Calculated properties

Q: What does DFT-LDA give for a two-dimensional crystal of Pb<sub>3</sub>CdO<sub>4</sub> (biaxially strained in plane by +0.8%) (remark: doubtful)?
A: The electron affinity is 2.90 eV.

Task: estimate the DFT (PBE) result for ZrTaF6 (I4/mmm).
Answer: formation energy -3.03 eV/atom